Formula; Symmetry; Case; Theory; Average volume per atom [A^3/atom]
In₄GeSb₂Se; I4̄2m, no. 121; -; HSE06; 32.3
Ta₄MgC₂As; P6̄m2, no. 187; -; HSE06; 14.9
RuRh2In3; P4/mmm; -; PBEsol; 16.2
AgSc₂CSn; P4/mmm, no. 123; -; PET-OMAD-S (machine-learned potential); 17.4
CrPd; P4/mmm, no. 123; -; PBEsol; 13.4
UCo₄Ga; F4̄3m, no. 216; -; LDA; 12.3
GeTiS2Te2; P-3m1; -; rev-vdW-DF2; 22.8
MnFe₅CoNi; Immm, no. 71; (001) in-plane biaxial strain of -1.5%; PBEsol; 10.9
W₂MoCo₃; Pmm2, no. 25; (010) in-plane biaxial strain of +2.4%; PBEsol; 13.0
Cr₂CN; Pmmn, no. 59; -; PBEsol; 8.0
TaTiCo₄Al₂; P4/mmm, no. 123; -; OFR2; 12.4
Mg₄TeSeS₁₀; P1̄, no. 2; -; r²SCAN; 21.2